First-principles data

monoclinic Al6AsN2P3 (Cm, #8) by PET-OMat-S (machine-learned potential) -> Hill shear modulus 55.16 GPa, modulus of elasticity (Hill average) 139.1 GPa, Poisson's ratio (Hill) 0.261, hardness (Vickers, empirical estimate) 8.330 GPa, polycrystalline longitudinal sound velocity 7.679 km/s, transverse sound velocity v_t of the polycrystalline aggregate 4.367 km/s
hexagonal Cu3IrNb2 (P63/mmc, #194) by MACE-MPA-0 (machine-learned potential) -> Hill shear modulus 55.11 GPa, modulus of elasticity (Hill average) 151.2 GPa, C11 275.3 GPa, C12 174.6 GPa, C13 149.2 GPa, C33 281.6 GPa
Nb3WFe2 (P4/mmm) by MACE-MPA-0 (machine-learned potential) -> Hill shear modulus 66.69 GPa, modulus of elasticity (Hill average) 181.0 GPa, C11 352.3 GPa, C12 156.0 GPa, C13 144.3 GPa, C33 306.4 GPa
orthorhombic NbSbZr2 (Ama2, #40) by PET-OMAD-S (machine-learned potential) -> Hill shear modulus 49.19 GPa, modulus of elasticity (Hill average) 129.4 GPa, Poisson's ratio (Hill) 0.316, polycrystalline longitudinal sound velocity 4.717 km/s, transverse sound velocity v_t of the polycrystalline aggregate 2.447 km/s, Debye temperature from elastic constants 300.1 K
rhombohedral Cl6NaRh (R-3, #148) by SevenNet-l3i5 (machine-learned potential) -> Hill shear modulus 3.61 GPa, modulus of elasticity (Hill average) 9.69 GPa, C11 14.75 GPa, C12 5.48 GPa, C13 8.51 GPa, C33 19.48 GPa
ZrPdSi (Pnma) by PET-OMat-S (machine-learned potential) -> Hill shear modulus 81.56 GPa, modulus of elasticity (Hill average) 208.3 GPa, Poisson's ratio (Hill) 0.277, polycrystalline longitudinal sound velocity 5.925 km/s, transverse sound velocity v_t of the polycrystalline aggregate 3.292 km/s, Debye temperature from elastic constants 427.9 K
tetragonal LiNiSc2 (P4/mmm, #123) by MACE-MPA-0 (machine-learned potential) -> Hill shear modulus 16.01 GPa, modulus of elasticity (Hill average) 41.28 GPa, C11 103.1 GPa, C12 36.00 GPa, C13 35.46 GPa, C33 23.04 GPa
In2SnSTe2 (P3m1) by MACE-MPA-0 (machine-learned potential) -> Hill shear modulus 14.66 GPa, modulus of elasticity (Hill average) 39.09 GPa, C11 61.60 GPa, C12 30.58 GPa, C13 30.65 GPa, C33 47.31 GPa
MnNi5Pd2 (I4/mmm) by PET-OMat-S (machine-learned potential) -> Hill shear modulus 76.69 GPa, modulus of elasticity (Hill average) 200.7 GPa, C11 242.8 GPa, C12 140.3 GPa, C13 146.8 GPa, C33 218.5 GPa
ScGaAl2O6 (P-3m1) by MACE-MPA-0 (machine-learned potential) -> Hill shear modulus 96.97 GPa, modulus of elasticity (Hill average) 249.2 GPa, C11 310.4 GPa, C12 156.2 GPa, C13 126.9 GPa, C33 300.4 GPa
CoNi4Cu3 (Cmm2) by EAM (force field) -> Hill shear modulus 75.29 GPa, modulus of elasticity (Hill average) 194.8 GPa, Poisson's ratio (Hill) 0.293, polycrystalline longitudinal sound velocity 5.370 km/s, transverse sound velocity v_t of the polycrystalline aggregate 2.903 km/s, Debye temperature from elastic constants 430.4 K
tetragonal CaCu6Ga2 (P4/mmm, #123) by PET-OMAD-S (machine-learned potential) -> Hill shear modulus 32.00 GPa, modulus of elasticity (Hill average) 85.95 GPa, C11 147.9 GPa, C12 28.49 GPa, C13 91.82 GPa, C33 130.4 GPa
orthorhombic AuCuPd4Sn2 (Pmmm, #47) by PET-OMat-S (machine-learned potential) -> Hill shear modulus 36.08 GPa, modulus of elasticity (Hill average) 99.03 GPa, Poisson's ratio (Hill) 0.372, polycrystalline longitudinal sound velocity 3.922 km/s, transverse sound velocity v_t of the polycrystalline aggregate 1.769 km/s, Debye temperature from elastic constants 232.7 K
monoclinic GdS6ScY2 (C2/m, #12) by SevenNet-0 (machine-learned potential) -> Hill shear modulus 28.78 GPa, modulus of elasticity (Hill average) 75.45 GPa, Poisson's ratio (Hill) 0.311, polycrystalline longitudinal sound velocity 4.975 km/s, transverse sound velocity v_t of the polycrystalline aggregate 2.607 km/s, Debye temperature from elastic constants 307.8 K
monoclinic ordered Mg0.5Cd0.5S0.75Se0.25 (C2, #5) by PET-OMat-S (machine-learned potential) -> Hill shear modulus 17.56 GPa, modulus of elasticity (Hill average) 47.27 GPa, highest zone-center phonon frequency of the computed cell 327.7 cm⁻¹, E − E(Amm2 ordering) 0.250 meV/atom, Poisson's ratio (Hill) 0.346, polycrystalline longitudinal sound velocity 4.517 km/s
tetragonal Mn3W5 (P4/mmm, #123) by PET-OMat-S (machine-learned potential) -> Hill shear modulus 60.35 GPa, modulus of elasticity (Hill average) 164.9 GPa, C11 235.7 GPa, C12 182.5 GPa, C13 174.5 GPa, C33 344.4 GPa
monoclinic MoS2 (C2/m, #12) by rVV10 -> Hill shear modulus 33.78 GPa, modulus of elasticity (Hill average) 84.80 GPa, Poisson's ratio (Hill) 0.255 [measured: MoS2 (phase not stated): Young's modulus = 270 GPa (2D material)]
trigonal BaBiHZn (P3m1, #156), lattice parameters set to SrZnBiH values by PBEsol -> Hill shear modulus 36.83 GPa, modulus of elasticity (Hill average) 91.42 GPa, C11 133.8 GPa, C12 39.78 GPa, C13 36.82 GPa
rhombohedral GaMg2O8Sc3 (R-3m, #166) by SevenNet-0 (machine-learned potential) -> Hill shear modulus 65.06 GPa, modulus of elasticity (Hill average) 169.5 GPa, C11 239.8 GPa, C12 101.1 GPa, C13 89.40 GPa, C33 247.9 GPa
tetragonal ordered IrIn0.2Al0.8 (P4/mmm, #123) by PET-OMAD-S (machine-learned potential) -> Hill shear modulus 92.04 GPa, modulus of elasticity (Hill average) 241.2 GPa, C11 354.7 GPa, C12 130.7 GPa, C13 169.7 GPa, C33 266.3 GPa
SrHg2P2 (P-3m1) by PET-MAD-S 1.6 (machine-learned potential) -> Hill shear modulus 25.00 GPa, modulus of elasticity (Hill average) 64.97 GPa, C11 116.7 GPa, C12 36.36 GPa, C13 32.20 GPa, C33 67.95 GPa
orthorhombic AuLuS3Sn (Cmcm, #63) by PET-OMat-S (machine-learned potential) -> Hill shear modulus 18.08 GPa, modulus of elasticity (Hill average) 47.56 GPa, Poisson's ratio (Hill) 0.315, polycrystalline longitudinal sound velocity 3.163 km/s, transverse sound velocity v_t of the polycrystalline aggregate 1.643 km/s, Debye temperature from elastic constants 189.1 K
orthorhombic ordered AlP0.2As0.6Sb0.2 (Imm2, #44) by PET-OMAD-S (machine-learned potential) -> Hill shear modulus 34.39 GPa, modulus of elasticity (Hill average) 87.98 GPa, Poisson's ratio (Hill) 0.279, hardness (Vickers, empirical estimate) 5.193 GPa, polycrystalline longitudinal sound velocity 5.568 km/s, transverse sound velocity v_t of the polycrystalline aggregate 3.082 km/s
trigonal ordered Mg0.375Zn0.625S0.75Te0.25 (P3m1, #156) by PET-OMAD-S (machine-learned potential) -> Hill shear modulus 21.20 GPa, modulus of elasticity (Hill average) 56.72 GPa, C11 89.93 GPa, C12 46.28 GPa, C13 37.63 GPa, C33 101.0 GPa